Calculated properties

Sn segregated at the Σ9 (221)[1-10] symmetric tilt grain boundary in fcc Rh, areal solute density 1/0.87 nm⁻² by DFT-PBEsol (remark: only its sign in r2SCAN was checked against measurements) => Rice-Wang ΔW_sep per solute, no solute migration to a better surface site after cleavage (< 0 embrittling) -0.97 eV
Ga at the Σ13 (431)[-111] STGB in bcc Mo, areal solute density 1/1.01 nm⁻² by RPBE (remark: only its sign in r2SCAN was checked against measurements) => Δ(2γ_int) per solute atom in the Rice-Wang model, solute at its most stable site on either fracture surface (negative = embrittling) -1.13 eV
silver segregated at the Ru(0001)∥O-terminated α-quartz SiO2(0001) coincidence interface, A = 0.82 nm² per solute, coincidence lattice of 13:4 surface meshes, azimuthal rotation 13.9°, SiO2 strained by -0.9% and -0.9% by DFT-PBEsol (remark: the same calculation in r2SCAN missed its lab check; an idealized interface, with no sites tried inside the SiO2; the fracture surfaces are metastable; the bare oxygen-rich face may have a lower form) => solute-induced change in the work of separation per solute atom in the Rice-Wang model, solute on the Ru side after fracture (negative = embrittling) -0.25 eV
Pd segregated at the Σ9 (114)[1-10] symmetric tilt grain boundary in fcc Cu, areal solute density 1/1.08 nm⁻² by DFT-PBEsol (remark: only its sign in r2SCAN was checked against measurements) => Δ(2γ_int) per solute atom in the Rice-Wang model, solute at its most stable site on either fracture surface (negative = embrittling) 0.09 eV
Ru substituting for Al at the coincidence interface of NiAl(110) with bcc Ta(110), 0.70 nm² of interface per solute atom, supercell with 2:3 surface cells, rotation angle 0°, in-plane strains in Ta of 0.1% and 0.1% by RPBE (remark: the same calculation in r2SCAN missed its lab check; an idealized interface, with no sites tried inside the Ta; the conductor would break within itself first) => free-surface minus interface segregation energy per solute atom (Rice-Wang, negative = embrittling), with the solute on the NiAl fracture surface 0.95 eV
O at the Σ9 symmetric tilt boundary with GB plane (221) and tilt axis [1-10] in bcc W, areal solute density 1/0.90 nm⁻² by RPBE (remark: only its sign in r2SCAN was checked against measurements) => Rice-Wang ΔW_sep per solute, no solute migration to a better surface site after cleavage (< 0 embrittling) -1.65 eV
Zr at the (10-13)[1-210] symmetric tilt grain boundary of hcp Ru, areal solute density 1/0.67 nm⁻² by DFT-r2SCAN (remark: only its sign was checked against measurements; the host has moments that may be an artifact) => Δ(2γ_int) per solute atom in the Rice-Wang model, solute at its most stable site on either fracture surface (negative = embrittling) -0.66 eV, change in work of separation per area, solute in the most favourable surface site on either side of the fracture -0.16 J/m2
Cl at the coincidence-lattice interface of Ru(0001) on Ti(0001), 1.01 nm² of interface per solute atom, supercell with 16:13 surface cells, rotation angle 13.9°, in-plane strains in Ti of 2.2% and 2.2% by DFT-PBEsol (remark: the same calculation in r2SCAN missed its lab check; an idealized interface, with no sites tried inside the Ti; a lower structure may exist; a lower, rearranged form isn't counted; the conductor would break within itself first) => solute-induced change in the work of separation per solute atom in the Rice-Wang model, solute on the Ti side after fracture (negative = embrittling) -5.51 eV